Simulation summary

## cerium(IV) oxide (space group Fm-3m), fluorite structure, uniaxial tension along [100], all other stress components relaxed
DFT-r2SCAN results
remark: run without spin, though a magnetic state lies lower at the highest stress; past the first instability in r2SCAN
d(O–O) (most elongated O–O bond, tensile strain ε = 7.5%): 2.924 Å
d(O–O) (most elongated O–O bond, tensile strain ε = 10%): 2.992 Å
d(O–O) (most elongated O–O bond, tensile strain ε = 12.5%): 3.060 Å
d(O–O) (most elongated O–O bond, tensile strain ε = 15%): 3.128 Å
d(O–O) (most elongated O–O bond, tensile strain ε = 17.5%): 3.196 Å
d(O–O) (most elongated O–O bond, tensile strain ε = 20%): 3.264 Å